Calculated properties

At the r2SCAN+rVV10 level, CsCuS3Sn (I-4m2) shows an energy of formation of -0.78 eV per atom.
At the DFT-r2SCAN level, lithium teflate (P1) shows a volume of 12.9 Å³ per atom.
According to r2SCAN+rVV10, the (1 1 1) surface plane of B20Er3Ho3Ta4 (Cmmm) has a surface energy of 2.84 J/m².
At the DFT-r2SCAN level, Ni2O12Re3Ru (Cmmm) shows a shear modulus of 96 GPa and a Young's modulus of 249 GPa.
At the r2SCAN+DMFT at 600 K with a fixed double counting level, CoY3 (Pnma) (double counting: fixed, kelvin: 600) shows a magnetic ions' share of the states at the poorer edge of the gap by DMFT, taken as 0 if there is no gap or a wide band sets it of 0.00 %.
According to DFT-r2SCAN, Ir3O8Ru (Immm) has a shear modulus of 108 GPa and a Young's modulus of 287 GPa.
At the DFT-r2SCAN level, Ac2O2Te (P-3m1) shows a density of 8.12 g/cm³, an energy above competing phases of 119 meV/atom and a cohesive energy of 6.16 eV/atom.
According to r2SCAN+rVV10, barium ferrate (Pnma) has a net moment of 0.00 μB per atom.